Simulation summary

We ran HSE06 hybrid DFT on aluminum oxide (Al₂O₃) (P2₁/c) and found that its calculated Eg is 6.23 eV. In the lab, Al2O3 (α, R-3c) shows a band gap of 8.7 eV (single crystal).